Calculated properties

| crystal | space group | system | functional | remark | result |
|---|---|---|---|---|---|
| PrTeCl | P4/nmm | Cl-site Se (Se_Cl), 12.5% Se | DFT-PBEsol | doubtful | net spin moment of the cell 15.14 μB; largest spin moment on one atom 2.001 μB |
| CsSrF3 | P4/mbm | neutral Cs-on-Sr antisite, 40-atom cell | DFT-r2SCAN | - | net spin moment of the cell 1 μB; largest spin moment on one atom 0.170 μB |
| triclinic copper tungstate | P-1 | W-site Cr (Cr_W), 1 in 4 | PBEsol+U | not the ground state | net spin moment of the cell 4 μB; largest spin moment on one atom 0.679 μB |
| alumina | Cm | neutral missing Al atom (V_Al), 30-atom cell | PBEsol+D3(BJ) | - | net spin moment of the cell 3 μB; largest spin moment on one atom 0.788 μB |
| AgCu4F8 | C2/m | neutral missing Cu atom (V_Cu) (site 1 of 2), 26-atom cell | DFT-HSE06 | - | net spin moment of the cell 7 μB; largest spin moment on one atom 0.843 μB |
| double perovskite MgLa2GeO6 | - | Ge-site Cu (Cu_Ge), 1 in 4 | mTASK | - | net spin moment of the cell 1 μB; largest spin moment on one atom 0.511 μB |
| K2B2ZrO6 | R-3m | K-site Sr (Sr_K), 1 in 8 | r2SCAN+D3(BJ)-ATM | - | net spin moment of the cell 0.929 μB; largest spin moment on one atom 0.329 μB |
| Sr3InRhO6 | R-3c | Ni substituting for Rh, 1 in 4 | r2SCAN+rVV10 | - | net spin moment of the cell 1 μB; largest spin moment on one atom 1.018 μB |
| NiIn2GeO6 | R3 | Ge-site Al (Al_Ge), 1 in 4 | DFT-PBEsol | - | net spin moment of the cell 7 μB; largest spin moment on one atom 1.546 μB |
| MgNi2O4 | I41/amd | Ga substituting for Mg, 1 in 4 | DFT-r2SCAN | - | net spin moment of the cell 9 μB; largest spin moment on one atom 1.078 μB |
| Ba3RuCu2O9 | P-3m1 | neutral missing O atom (V_O) (next to 1 Cu and 1 Ru), 30-atom cell | DFT-HSE06 | doubtful: the run may have ended in a false, metastable or unconverged electronic or spin state | net spin moment of the cell 5.49 μB; largest spin moment on one atom 1.834 μB |
| Ga7AlP7As | Cm | neutral missing P atom (V_P) (site 5 of 7), 32-atom cell | r2SCAN+D3(BJ)-ATM | doubtful | net spin moment of the cell 0.111 μB; largest spin moment on one atom 0.024 μB |
| Na3InP2O8 | C2/m | neutral missing Na atom (V_Na) (6-fold site), 42-atom cell | DFT (LDA) | doubtful | net spin moment of the cell 0.319 μB; largest spin moment on one atom 0.041 μB |
| Na3InCl6 | R-3 | neutral missing Cl atom (V_Cl), 30-atom cell | PBEsol+SOC | - | net spin moment of the cell 1.001 μB; largest spin moment on one atom 0.334 μB; largest orbital moment on one atom, in size 0.001 μB |
| wolframite-type magnesium tungstate | - | W-site Re (Re_W), 1 in 4 | rev-vdW-DF2 | - | net spin moment of the cell 1 μB |
| zircon-type bismuth vanadate | - | vanadium-site W (W_V), 25% W | DFT-PBEsol | doubtful | net spin moment of the cell 0.327 μB; largest spin moment on one atom 0.072 μB |